amorphous InGaZnO4 (cooled at 3 K/ps), Ga atom (with a share of the trapped electrons; neighbours O at 1.89, 1.91 and 1.95 Å; nearest metal Ga at 2.57 Å; 1.49 Å from the defect) at an O vacancy (charge 0; the missing O was bonded to 1 In and 2 Ga; nearest metals Ga at 1.5 Å, Ga at 1.7 Å, In at 2.4 Å, In at 3.2 Å and Ga at 3.6 Å)
functional: HSE06 on r2SCAN geometries
remark: such values missed their lab check; a learned potential made the glass; the sign means little, as η is near 1
nuclear quadrupole coupling constant C_Q of ⁷¹Ga: -17.4 MHz
asymmetry parameter η of the electric field gradient tensor: 0.93